Calculated properties

Formula; Space group; Theory; Density of states within about 0.4 eV of the Fermi level [states/eV per atom]
rhombohedral Y₃Pd₂; R3̄, #148; MS-PBEl; 0.976